Computed values

When PtBi3 (P21/m) is calculated with r2SCAN+rVV10, the hyperbolic bandwidth is 0.00 eV and the average interband contribution to Im(ε) in the 800–2500 nm range is 45.

We ran r2SCAN on CaCu5-type LaNi5 (P6/mmm) and found that its colour parameter L* is 83, its redness (a*) is -1, its b* (CIELAB color) is 4 and its colour coordinate C* (CIELAB) is 4.